r2SCAN meta-GGA run on intermetallic ScZr2Cu3 (P4/mmm, tetragonal) finished: plasma energy ħω_p = 3.76 eV, square root of the mean-square Fermi velocity = 3.86 ×10⁵ m/s, electrical resistivity times electron MFP = 14.6 ×10⁻¹⁶ Ω m², smallest principal plasma frequency = 3.31 eV, highest plasma frequency ω_p in any direction = 3.96 eV, resistivity–mean free path product along the best axis = 13.7 ×10⁻¹⁶ Ω m²
r2SCAN shifted to the HSE06 gap run on monoclinic Gd2Mo3O12 finished: refractive index n (λ → ∞) = 2.12, ion-clamped dielectric constant = 4.50, real part of the complex refractive index at 589 nm = 2.18, birefringence in the long-wavelength limit = 0.091, birefringence Δn at 589 nm = 0.101, Abbe value = 26 [expt.: Gd2Mo3O12 (orthorhombic, Pba2): refractive index 1.8549 (single crystal, at 532.1 nm, middle principal value)]